DFT results

Compound	System	Method	Remark	Result
oxygen vacancy with incorporated fluorine near the interface between amorphous Al2O3 and the amorphous In3GaZn2O8 beneath it	distance from interface 1 into the amorphous In3GaZn2O8: 2.6 Å	HISS	one site in one model; the defect moves or rebonds away from this site; a lower structure may be missing; not checked against measurements	binding energy (positive if bound) relative to a free F atom (Fermi level at the VBM of amorphous In3GaZn2O8) 2.56 eV; binding energy (positive if bound) relative to a free F atom (Fermi level at mid-gap of amorphous In3GaZn2O8) 4.15 eV
oxygen vacancy with incorporated fluorine near the interface of amorphous SiO2 on amorphous InGaZnO4, model 2	distance from interface 1 into the amorphous InGaZnO4: 3.2 Å	r²SCAN	one site in one model; includes a wider rearrangement of the stack; not checked against measurements	binding energy (positive if bound) relative to a free F atom (charge +1 before and after) 7.00 eV; binding energy (positive if bound) relative to a free F atom (Fermi level at the CBM of amorphous InGaZnO4) 6.61 eV
oxygen vacancy with incorporated fluorine near the interface between amorphous Al2O3 and the amorphous InGaZnO4 beneath it	distance from interface 1 into the amorphous Al2O3: 1.2 Å	HISS	one site in one model; includes a wider rearrangement of the stack; not checked against measurements	binding energy (positive if bound) relative to a free F atom (charge +1 before and after) 6.30 eV
extra F atom at the dangling bond of a C atom bound to three Si atoms near the interface in model 3 of SiO2 on the (0001) and (000-1) faces of 4H-SiC	distance from interface 2 0.9 Å, within 4H-SiC, (000-1) C-face in contact with SiO2	HISS	one site in one model; the site was built around H, so may be tight; a lower structure may be missing; not checked against measurements	binding energy (positive if bound) relative to a free F atom (charge 0 before and after) 4.00 eV; binding energy (positive if bound) relative to a free F atom (Fermi level at the VBM of 4H-SiC) 4.00 eV; binding energy (positive if bound) relative to a free F atom (Fermi level at mid-gap of 4H-SiC) 4.00 eV; binding energy (positive if bound) relative to a free F atom (Fermi level at the CBM of 4H-SiC) 2.57 eV
oxygen vacancy with incorporated fluorine near the interface between amorphous HfO2 and the amorphous InGaZnO4 beneath it	distance from interface 1 into the amorphous InGaZnO4: 1.0 Å	r²SCAN	one site in one model; not checked against measurements	binding energy (positive if bound) relative to a free F atom (charge 0 before and after) 4.50 eV
Si(001)/SiO2 interface, model 3	Si dangling bond (backed by three Si, a centre of the Pb family) with added F near the interface, 0.9 Å on the silicon side of interface no. 1	r²SCAN	one site in one model; the site was built around H, so may be tight; a lower structure may be missing; not checked against measurements	binding energy (positive if bound) relative to a free F atom (charge 0 before and after) 5.75 eV; binding energy (positive if bound) relative to a free F atom (Fermi level at the VBM of Si) 5.75 eV; binding energy (positive if bound) relative to a free F atom (Fermi level at mid-gap of Si) 5.75 eV; binding energy (positive if bound) relative to a free F atom (Fermi level at the CBM of Si) 5.58 eV